Computed values

1. Nb$_3$Fe$_5$B$_2$ in P4/mbm: DFT-r2SCAN average Bader volume per Nb atom 13.1 Å3, average Bader volume per Fe atom 11.8 Å3, average Bader volume per B atom 8.5 Å3
2. Ba$_4$Cr$_2$WMoO$_{12}$ in R-3m: r2SCAN+U average Bader volume per Ba atom 20.4 Å3, average Bader volume per Cr atom 7.9 Å3, average Bader volume per W atom 8.5 Å3, average Bader volume per Mo atom 10.3 Å3, average Bader volume per O atom 12.0 Å3
3. Ag$_5$CdCl$_{12}$ in P-1: r2SCAN+rVV10 average Bader volume per Ag atom 17.0 Å3, average Bader volume per Cd atom 15.9 Å3, average Bader volume per Cl atom 27.7 Å3
4. Pb$_2$CrF$_7$ in P2$_1$/c: r2SCAN+U average Bader volume per Pb atom 20.8 Å3, average Bader volume per Cr atom 7.5 Å3, average Bader volume per F atom 13.8 Å3
5. KSrF$_4$ in I4$_1$/amd: DFT-r2SCAN average Bader volume per K atom 18.5 Å3, average Bader volume per Sr atom 16.6 Å3, average Bader volume per F atom 16.2 Å3
6. Sr$_2$Ag$_6$ZnGa in C2/m: DFT-r2SCAN average Bader volume per Sr atom 21.5 Å3, average Bader volume per Ag atom 25.5 Å3, average Bader volume per Zn atom 18.9 Å3, average Bader volume per Ga atom 21.3 Å3
7. C$_{16}$H$_8$Cl$_3$Cu$_2$N$_4$S$_4$Se$_4$ in P-1: r2SCAN+rVV10 average Bader volume per Cl atom 30.9 Å3
8. Y$_6$Au$_2$N in P2$_1$/c: DFT-r2SCAN average Bader volume per Y atom 18.9 Å3, average Bader volume per Au atom 42.9 Å3, average Bader volume per N atom 16.3 Å3
9. ScRhSb in F-43m: DFT-r2SCAN average Bader volume per Sc atom 11.3 Å3, average Bader volume per Rh atom 23.2 Å3, average Bader volume per Sb atom 27.6 Å3
10. AgN3O4 in Pbca: DFT-r2SCAN average Bader volume per Ag atom 19.9 Å3, average Bader volume per N atom 7.6 Å3, average Bader volume per O atom 13.9 Å3
11. Cs2BeCl4 in Pnma: r2SCAN+rVV10 average Bader volume per Cs atom 37.0 Å3, average Bader volume per Be atom 1.8 Å3, average Bader volume per Cl atom 33.3 Å3
12. MgTi$_2$Ga$_2$ in P4/mbm: DFT-r2SCAN average Bader volume per Mg atom 6.5 Å3, average Bader volume per Ti atom 13.5 Å3, average Bader volume per Ga atom 25.3 Å3
13. hexagonal CsMgPO$_4$·6H$_2$O: r2SCAN+rVV10 average Bader volume per Cs atom 38.5 Å3, average Bader volume per Mg atom 4.6 Å3, average Bader volume per H atom 1.5 Å3, average Bader volume per P atom 2.8 Å3, average Bader volume per O atom 17.4 Å3
14. Hf$_3$TaN in Pmn2$_1$: DFT-r2SCAN average Bader volume per Hf atom 16.8 Å3, average Bader volume per Ta atom 26.5 Å3, average Bader volume per N atom 11.0 Å3
15. Zr$_5$Pd$_9$P$_7$ in Amm2: DFT-r2SCAN average Bader volume per Zr atom 13.2 Å3, average Bader volume per Pd atom 16.5 Å3, average Bader volume per P atom 16.7 Å3
16. Ca2RhIr3As4 in P-4m2: DFT-r2SCAN average Bader volume per Ca atom 13.2 Å3, average Bader volume per Rh atom 18.9 Å3, average Bader volume per Ir atom 21.9 Å3, average Bader volume per As atom 17.3 Å3
17. Sr$_2$CuZn$_4$Ge$_3$ in P-4m2: DFT-r2SCAN average Bader volume per Sr atom 18.6 Å3, average Bader volume per Cu atom 17.9 Å3, average Bader volume per Zn atom 16.8 Å3, average Bader volume per Ge atom 24.3 Å3
18. CuInZrS$_3$ in Cmcm: DFT-r2SCAN average Bader volume per Cu atom 12.3 Å3, average Bader volume per In atom 25.8 Å3, average Bader volume per Zr atom 12.5 Å3, average Bader volume per S atom 25.4 Å3
19. Rb$_3$(AsF$_6$)F in P4/mbm: DFT-r2SCAN average Bader volume per Rb atom 25.8 Å3, average Bader volume per As atom 7.7 Å3, average Bader volume per F atom 15.9 Å3
20. K$_2$FeF$_5$ in Pnma: r2SCAN+U average Bader volume per K atom 18.8 Å3, average Bader volume per Fe atom 7.2 Å3, average Bader volume per F atom 14.9 Å3
21. CuMg$_2$(PO$_4$)$_2$ in P-1: r2SCAN+U average Bader volume per Cu atom 11.3 Å3, average Bader volume per Mg atom 5.0 Å3, average Bader volume per P atom 2.7 Å3, average Bader volume per O atom 14.6 Å3
22. Y$_2$HfCu$_4$Ge$_4$ in Immm: DFT-r2SCAN average Bader volume per Y atom 14.6 Å3, average Bader volume per Hf atom 15.9 Å3, average Bader volume per Cu atom 13.9 Å3, average Bader volume per Ge atom 20.8 Å3
23. NbAsSe$_3$ in Pnma: r2SCAN+rVV10 average Bader volume per Nb atom 14.2 Å3, average Bader volume per As atom 22.6 Å3, average Bader volume per Se atom 29.2 Å3
24. Mn5Al in C2/m: DFT-r2SCAN average Bader volume per Mn atom 14.6 Å3, average Bader volume per Al atom 13.3 Å3
25. TiRh$_6$Ir in Fm-3m: DFT-r2SCAN average Bader volume per Ti atom 8.9 Å3, average Bader volume per Rh atom 14.4 Å3, average Bader volume per Ir atom 15.4 Å3
26. YMgHg2 in Fm-3m: DFT-r2SCAN average Bader volume per Y atom 16.1 Å3, average Bader volume per Mg atom 7.2 Å3, average Bader volume per Hg atom 33.6 Å3
27. Ca5MgSe6 in C2/m: r2SCAN+rVV10 average Bader volume per Ca atom 13.6 Å3, average Bader volume per Mg atom 6.6 Å3, average Bader volume per Se atom 37.3 Å3
28. RbHg$_2$InS$_4$ in I222: r2SCAN+rVV10 average Bader volume per Rb atom 27.2 Å3, average Bader volume per Hg atom 25.7 Å3, average Bader volume per In atom 18.4 Å3, average Bader volume per S atom 30.7 Å3
29. Sr4RhPd in C2/c: DFT-r2SCAN average Bader volume per Sr atom 26.4 Å3, average Bader volume per Rh atom 40.4 Å3, average Bader volume per Pd atom 53.0 Å3
30. ScMnFe in Imma: DFT-r2SCAN average Bader volume per Sc atom 11.5 Å3, average Bader volume per Mn atom 17.1 Å3, average Bader volume per Fe atom 17.9 Å3
31. YPt$_3$P in I4mm: DFT-r2SCAN average Bader volume per Y atom 14.2 Å3, average Bader volume per Pt atom 19.8 Å3, average Bader volume per P atom 12.9 Å3
32. CaNiO3 in P63/mmc: r2SCAN+U average Bader volume per Ca atom 12.2 Å3, average Bader volume per Ni atom 6.4 Å3, average Bader volume per O atom 12.0 Å3